Sc2Ir5B4 in Fmmm / r2SCAN / elastic constant (C44): 89.5 GPa / elastic constant (C55): 94.8 GPa / elastic constant (C66): 110 GPa
CsSeO2Cl in P21/m / r2SCAN / energy of formation: -1.32 eV per atom